Simulation summary

Task: estimate the r2SCAN molecular dynamics result for one impact of a neutral 50 eV Ar atom on H-terminated Si(100)-(2×1) (one H per dimer atom) (incident at 55° from the normal, on a line that passes 1.07 Å from H 1.4 Å above the top and 1.85 Å from Si at the top, slab at 0 K, depths below the host's highest atom, negative above it) (remark: one trajectory, not a mean).
Answer: depth of the projectile (at 27.7 fs) -0.76 Å, depth of the projectile (at 32.4 fs) -0.45 Å, depth of the projectile (at 41 fs) -0.08 Å, depth of the projectile (at 53.2 fs) 0.16 Å, depth of the projectile (at 96.1 fs) 0.14 Å and depth of the projectile (at 134.6 fs) -1.12 Å